When the surface reaction AlH(CH$_3$)$_2$Br* + TaBr$_4$* ⟶ Al(CH$_3$)$_2$Br* + TaHBr$_4$* on the Al-terminated Al$_3$Ta(110) slab is calculated with rev-vdW-DF2 (remark: close to its periodic image, so may depend on the cell's size; the barrier may be too low, as DFT didn't follow the whole path; a much lower path may exist), the Al-H distance in the transition state (breaking bond) is 2.81 Å, the H-Ta distance in the transition state (forming bond) is 2.34 Å, the magnitude of the transition state's imaginary frequency (rigid slab) is 1000 cm-1, the net Bader charge on the adsorbate in the transition state is -3.16 e and the zero-point correction to the forward barrier is -0.06 eV.